Computed values

Within PET-OMAD-S (machine-learned potential), Au3CuSb4 (P2/m) is found to have a GH of 20.31 GPa, a VRH Young's modulus of 56.77 GPa, a maximum phonon frequency at Γ (simulation cell) of 182.6 cm-1, a νH of 0.398, a longitudinal sound velocity vl (polycrystalline) of 3.337 km s⁻¹ and a speed of sound (shear waves, polycrystal) of 1.376 km s⁻¹.